PBEsol run on Sc2ZrAs2S2 (Pmmm) finished: longest distance from As to its first shell of neighbours = 2.651 Å
r2SCAN run on Al3Ga3N4As2 (Pmm2), -1% uniaxial deformation along [010] finished: longest distance from As to its first shell of neighbours = 2.365 Å, mean transverse strain = 0.337 %
PBE run on ordered InP0.25As0.75 (Cmm2), biaxially strained by +3.6% in the (100) plane finished: longest distance from As to its first shell of neighbours = 2.745 Å, strain normal to the (100) plane = -2.111 %
PBEsol run on Al3P2As (Imm2), +1% uniaxial deformation along [001] finished: longest distance from As to its first shell of neighbours = 2.457 Å, mean transverse strain = -0.334 %
r2SCAN run on Al2In4As5Sb (Cm), biaxially strained by -1% in the (100) plane finished: longest distance from As to its first shell of neighbours = 2.665 Å, strain normal to the (100) plane = 0.665 %
PBEsol run on Al2Ga3InP2As4 (P1), -1% uniaxial deformation along [100] finished: longest distance from As to its first shell of neighbours = 2.600 Å, mean transverse strain = 0.254 %
PBE run on GaAlAsBi (Pmm2) finished: longest distance from As to its first shell of neighbours = 2.564 Å
PBEsol run on ordered Ga0.75Al0.25As (Pmm2), +1% uniaxial deformation along [100] finished: longest distance from As to its first shell of neighbours = 2.462 Å, mean transverse strain = -0.243 %